{"formula": "single Cu atom adsorbed on a pseudomorphic Ni single layer on Cu(111)", "xc": "r2SCAN+rVV10", "remark": "this method missed its lab check on metal adatoms; the added element's arrangement is assumed", "adsorption energy relative to the free atom (negative = bound) [eV]": -3.316}